tetragonal ScV4Ru5 [No. 123] by DFT-r2SCAN → minimum V–Ru interatomic distance 2.55 Å, minimum Sc–Ru interatomic distance 2.76 Å
monoclinic CsRbNpS3 [No. 15] by r2SCAN+rVV10 → minimum Np–S interatomic distance 2.52 Å, minimum Rb–S interatomic distance 3.15 Å, minimum Cs–S interatomic distance 3.68 Å
tetragonal FeNiP [No. 129] by DFT-r2SCAN → minimum Ni–P interatomic distance 2.15 Å, minimum Fe–P interatomic distance 2.29 Å
tetragonal TaPt6Zn [No. 123] by DFT-r2SCAN → dNN(Pt–Pt) 2.76 Å, minimum Ta–Pt interatomic distance 2.76 Å, minimum Pt–Zn interatomic distance 2.79 Å
Rb2Cr2UTe6 [C2/m] by r2SCAN+rVV10 → minimum Cr–Te interatomic distance 2.78 Å, minimum U–Te interatomic distance 3.04 Å, minimum Rb–Te interatomic distance 3.60 Å
Ba2Ca [I4/mmm] by DFT-r2SCAN → minimum Ba–Ca interatomic distance 4.16 Å
monoclinic NiInSe2 [No. 9] by DFT-r2SCAN → minimum Ni–Se interatomic distance 2.36 Å, minimum In–Se interatomic distance 2.64 Å
Sc3AuSi3 [Pnma] by DFT-r2SCAN → dNN(Si–Si) 2.34 Å, minimum Au–Si interatomic distance 2.46 Å, minimum Sc–Si interatomic distance 2.76 Å
monoclinic AuSnTe4 [No. 10] by r2SCAN+rVV10 → minimum Au–Te interatomic distance 2.69 Å, dNN(Te–Te) 2.77 Å, minimum Sn–Te interatomic distance 2.99 Å
monoclinic K2Sr2TeO6 [No. 12] by DFT-r2SCAN → minimum Te–O interatomic distance 1.95 Å, minimum Sr–O interatomic distance 2.48 Å, minimum K–O interatomic distance 2.70 Å
tetragonal Na2NdHoO4 [No. 119] by DFT-r2SCAN → minimum Ho–O interatomic distance 2.25 Å, minimum Na–O interatomic distance 2.34 Å, minimum Nd–O interatomic distance 2.36 Å
tetragonal RhPt5 [No. 123] by DFT-r2SCAN → minimum Rh–Pt interatomic distance 2.73 Å, dNN(Pt–Pt) 2.76 Å
tetragonal Fe4Au [No. 87] by DFT-r2SCAN → dNN(Fe–Fe) 2.50 Å, minimum Fe–Au interatomic distance 2.66 Å
Y3Zn3Ga8 [Immm] by DFT-r2SCAN → dNN(Ga–Ga) 2.52 Å, minimum Zn–Ga interatomic distance 2.56 Å, minimum Y–Ga interatomic distance 3.05 Å
triclinic KAg2IBr8 [No. 2] by r2SCAN+rVV10 → minimum Ag–Br interatomic distance 2.63 Å, minimum I–Br interatomic distance 2.71 Å, minimum K–Br interatomic distance 3.07 Å
orthorhombic LiAgUTe3 [No. 63] by r2SCAN+rVV10 → minimum Ag–Te interatomic distance 2.75 Å, minimum Li–Te interatomic distance 3.07 Å, minimum U–Te interatomic distance 3.09 Å